Simulation summary

crystal	symmetry	system	theory	²⁷Al C_Q [MHz]	site spin magnetisation (Voronoi-cell integration) [electrons]
α-Al2O3	-	copper interstitial defect, charge +3, spin 1, about S6 symmetry, nucleus: Al with 6 O at 1.81 to 2.12 Å, 3.73 Å from the atom with the most spin, mean of 6 alike	PBEsol on HSE06 geometries	3.87	0.003
wurtzite AlN	P63mc	N on Al's site, charge -2, spin 1, about Cs symmetry, nucleus: Al with 4 N at 1.86 to 1.93 Å, 2.41 Å from the atom with the most spin, mean of 2 alike	DD-PBE0 on HSE06 geometries	8.57	0.031